Q: What does DD-RSH-CAM give for a substitutional platinum impurity at the silicon site in 4H-SiC (on the 2b site with 4 C neighbours at a mean 1.89 Å) (remark: spin-orbit coupling matters here, and is left out; less sure for a partly filled d or f shell)?
A: The (+2/+1) charge transition level above the VBM is 0.76 eV, the (+2/+1) charge transition level below the CBM is 2.58 eV, the (+1/0) charge transition level above the VBM is 1.28 eV, the (+1/0) charge transition level below the CBM is 2.05 eV, the (0/-1) charge transition level above the VBM is 1.80 eV and the (0/-1) charge transition level below the CBM is 1.53 eV.

Task: estimate the hybrid DFT (HSE06) result for C on Hf's site in monoclinic HfO2 (space group P21/c) (remark: the host's gap may be too narrow).
Answer: (+1/0) charge transition level above the VBM 0.73 eV, (+1/0) charge transition level below the CBM 4.96 eV, (0/-2) charge transition level above the VBM 4.40 eV, (0/-2) charge transition level below the CBM 1.28 eV, (-2/-4) charge transition level above the VBM 5.01 eV and (-2/-4) charge transition level below the CBM 0.67 eV

Task: estimate the DFT (r2SCAN) result for C on N's site next to O on N's site in beta-Si3N4 (space group P63/m) (in its lowest form at each charge) (remark: the pair may not be bound; its two charges lie on unlike sites or axes; one charge would lose its carrier to a band; not checked against measurements).
Answer: (+2/+1) charge transition level above the VBM -0.20 eV, pressure derivative of the (+2/+1) level position above the valence-band maximum 11 meV/GPa and pressure coefficient of the energy separation from the (+2/+1) level up to the CBM 3 meV/GPa